Computed values

Crystal; Space group; Case; Method; Remark; Result
monoclinic hafnium oxide; P21/c; H_i–V_Hf; PBE0; the host may rearrange around v_Hf(-2); binding energy for V_Hf^2- + H_i^+ ⇌ (V_Hf-H_i)^- (positive if bound) 2.08 eV
monoclinic HZO (HfZrO4); Pc; Ga_Hf–Ga_Hf, an ordered alloy; HSE06; the host may rearrange around Ga_Hf–Ga_Hf(0); binding energy for Ga_Hf^0 + Ga_Hf^0 ⇌ (Ga_Hf-Ga_Hf)^0 (positive if bound) 1.63 eV